Calculated properties

CsCuSe4 (P212121); DD-r2SCANH with spin-orbit coupling; theoretical band gap 2.2 eV
Al2BaO4 (#182); r2SCAN; incompressibility 94 GPa
CaCo2Si3 (#63); r2SCAN; shear modulus μ 77 GPa; E-modulus 197 GPa
InNbO3 (#160); HSE06; theoretical band gap 1.3 eV
BaO5Y2Zn (#62); r2SCAN; crystallographic density D_x 6.14 g/cm³; decomposition energy (negative if stable) 1 meV/atom; cohesive energy 6.05 eV per atom
ErSi (#62), (110) face; r2SCAN; surface energy σ 1.4 J/m^2
IrTa4 (#87), Cu in dilute solid solution; r2SCAN; Cu solution enthalpy -0.01 eV; Cu dissolution enthalpy under solute-saturated conditions -0.01 eV; V(cell with one Cu solute) − V(pristine cell) -0.3 Å³; enthalpy of solution at saturation relative to that from the pure element 0.00 eV
russellite Bi2O6W; HSE06; theoretical band gap 3.4 eV